With HSE06-D3//r²SCAN+rVV10, we obtain for SF6 adsorbed on fluorinated monoclinic HfO2(-111), with 18.3 F per nm² (coverage 0.76 per nm², intact) (remark: not checked against measurements; the surface is metastable, as it has a lower form) an adsorption energy (negative if bound) of -0.29 eV.
With scalar-relativistic CCSD(T), we obtain for the Zr + Ba system (two neutral atoms in free space) (energy: CM frame, scattering: classical, potential: repulsive part, state: lowest found) (remark: not checked against measurements; less sure, as one determinant describes the pair poorly) a momentum-transfer cross section (at 100 eV) of 5.84 Å², a momentum-transfer cross section (at 300 eV) of 3.64 Å², a momentum-transfer cross section (at 1000 eV) of 1.95 Å² and a momentum-transfer cross section (at 3000 eV) of 1.04 Å².
Calculations on gaseous BBr3 (name: boron tribromide) with PBE0-D3(BJ)//ωB97X-D3(BJ) yield a vertical ionization energy of 10.21 eV and an adiabatic ionization energy of 10.20 eV.
Calculations on an O atom (neighbours Ga at 1.87 Å (which has 4 O), Ga at 1.95 Å (5 O), In at 2.14 Å (5 O); 2.82 Å from the defect) at an O vacancy (charge +1; the missing O was bonded to 2 In and 1 Zn; nearest metals In at 2.0 Å, In at 2.1 Å, Zn at 2.1 Å, Ga at 2.9 Å and Zn at 3.4 Å) in amorphous InGaZnO₄ cooled from the melt at 3 K/ps with r²SCAN (remark: not checked against measurements; a learned potential made the glass; this form is never the stable one in HSE06) yield an isotropic ¹⁷O hyperfine coupling of -83.0 MHz, a principal ¹⁷O hyperfine value (smallest in size) of -68.0 MHz, a principal ¹⁷O hyperfine value (middle in size) of -69.0 MHz and a principal ¹⁷O hyperfine value (largest in size) of -111 MHz.
With LDA, we obtain for rutile-phase TiO₂ containing 1 Al in place of Ti and 1 F in place of O per 8 formula units (lowest-energy configuration found, (110) film under 0% biaxial strain, space group Cm, ideal rutile axes with a ≤ b) (remark: not checked against measurements; the cell is polar, so this may be a frozen ferroelectric's response; undoped rutile TiO2 comes out much too soft; includes local shifts around the defects) an ionic polarization from formal charges of 9.0 μC/cm².
With PBEsol, we obtain for wurtzite GaN doped with Zn on 18.8% of cation sites and charge-compensated by vacancies on 6.25% of the N sites (fully relaxed, single Ga₃₉Zn₉N₄₅ SQS) (remark: the same calculation in r2SCAN+rVV10 missed its lab check; the gap is narrow, which makes responses unsure) an optical permittivity perpendicular to c of 6.55 and an optical permittivity along c of 6.74.
Calculations on Si on Y's site next to interstitial O in cubic Y2O3 (space group Ia-3) (charge +1, on the Y site with 6 O at 2.25 to 2.33 Å) with r²SCAN (remark: such values missed their lab check, which had only other elements) yield an initial-state Y 3d binding-energy shift from the perfect crystal (one atom 3.4 Å from the defect's centre, the 4th highest in value of 4 sorts there) of 0.23 eV, an initial-state Y 3d binding-energy shift from the perfect crystal (one atom 3.4 Å from the defect's centre, the 3rd highest in value of 4 sorts there) of 0.29 eV, an initial-state Y 3d binding-energy shift from the perfect crystal (one atom 3.4 Å from the defect's centre, the 2nd highest in value of 4 sorts there) of 0.38 eV, an initial-state Y 3d binding-energy shift from the perfect crystal (one atom 3.4 Å from the defect's centre, the highest in value of 4 sorts there) of 0.51 eV, an initial-state Y 3d binding-energy shift from the perfect crystal (one atom 3.6 Å from the defect's centre) of 0.47 eV and an initial-state Y 3d binding-energy shift from the perfect crystal (one atom 3.7 Å from the defect's centre) of 0.08 eV.
Calculations on wurtzite Al₀.₇₅Sc₀.₂₅N with Zn on 4.17% of the cation sites and O on 4.17% of the anion sites (fully relaxed, single Al₃₄Sc₁₂Zn₂N₄₆O₂ SQS) with PBEsol (remark: the same calculation in r2SCAN+rVV10 missed its lab check) yield an optical permittivity perpendicular to c of 5.21 and an optical permittivity along c of 5.46.
With r²SCAN-D4/SMD//B3LYP-D4, we obtain for Ge–H oxidation in Ge(SiH₃)₃–H (SiGe cluster model) by H₂O₂(aq) (single-step oxidation in 1 M etchant, 3 extra water molecules treated explicitly) (remark: this method missed its lab check; B3LYP-D4 and ωB97M-V disagree, so the saddle may be misplaced; ωB97M-V's barriers for Ge and SiGe are far above those from measured etch rates) a Gibbs energy barrier at 25 °C (largest rise from the reactants or any minimum reached first) of 86.3 kJ/mol and a log10 of the Eyring rate per bond in s⁻¹ (25 °C, 1 mol/L of etchant) of -2.3.
With RPBE, we obtain for interstitial B at the coincidence interface of tetragonal MoSi2(110) with β-Si3N4(0001) (0.53 nm² of interface per solute atom, surface cell ratio 3:1, relative rotation 29.9°, residual Si₃N₄ strain 3.1% / 2.8%) (remark: the same calculation in r2SCAN missed its lab check; an idealized interface, with no sites tried inside the Si3N4; the fracture surfaces are metastable) a Rice-Wang change in the work of separation per solute atom (negative if embrittling) (solute on the MoSi2 fracture surface) of 1.65 eV.
With r²SCAN, we obtain for one H atom captured in an O vacancy in a-InGaZnO_x (In:Ga:Zn = 4:2:3) (defect charge -1, three In–H bonds of 1.91, 2.23 and 2.27 Å, nearest O at 2.57 Å from H) (remark: a learned potential made the glass; this method's wavenumbers just missed their lab check) a highest harmonic wavenumber of H of 1214 cm-1 and a Bader charge of H of -0.50 e.
With CCSD(T)//ωB97X-D3(BJ), we obtain for the appearance of Sr⁺ from gas-phase SrO under electron impact (co-products: O + 2 e⁻) (remark: not checked against measurements) a thermochemical threshold energy at 0 K of 9.80 eV.
With HSE06, we obtain for the (V_Ge + Fᵢ) complex in germanium (spin state with total moment 1 μB for defect charge 0 and 2 μB for defect charge -1) (remark: the spin is unsure) a mass-weighted displacement ΔQ between the charge states (0/-1) of 3.69 amu^½ Å and a largest displacement of an atom between the charge states (0/-1) of 0.17 Å.
Calculations on the elementary step C₂H₅* + * → CH₃CH* + H* on Pt(111) with harmonic transition-state theory on optB88-vdW//rev-vdW-DF2 (remark: the same calculation in rev-vdW-DF2 missed its lab check on barriers) yield a log10 of the forward rate constant in s⁻¹ (200 °C) of 4.9, a log10 of the forward rate constant in s⁻¹ (300 °C) of 6.2, a log10 of the forward rate constant in s⁻¹ (400 °C) of 7.2 and a log10 of the backward rate constant in s⁻¹ (300 °C, per site at unit coverages) of 6.6.
With r²SCAN, we obtain for antipolar orthorhombic (Pbca) HfO2 with Al on 6.25% of the cation sites and compensating vacancies on 1.56% of the O sites (clamped to the polar phase's (001) plane at +2% biaxial strain, in its own lowest orientation, one quasi-random Hf30Al2O63 cell) (remark: not checked against measurements) a shortest edge of the pseudocubic cell of 4.916 Å, a middle edge of the pseudocubic cell of 5.111 Å and a longest edge of the pseudocubic cell of 5.349 Å.
With DLPNO-CCSD(T)/CBS//B3LYP-D4 plus ωB97M-V/SMD solvation, we obtain for the aqueous-phase reaction between H₂O and Ge(OH)(GeH₃)₂(SiH₃) forming Ge(OH)₂(GeH₃)₂ and SiH₄ (1 M in pure H2O, no dissociation, no explicit solvent waters) (remark: checked against only a few measurements) a Gibbs energy of reaction at 25 °C of -21.5 kJ/mol.